Simulation summary

1. bare Co(0001) substrate, ordered monolayer of the phosphonic acid C2H7O3P (R-PO(OH)2 → RPO3H* + ½ H2, R = ethyl), coverage 4.76 molecules nm⁻², 1 per surface cell: optB88-vdW on rev-vdW-DF2 geometries (remark: not checked against measurements; uncertain by about 0.2 μB) spin moment of the ferromagnetic slab after coating minus that before 0.0 μB per molecule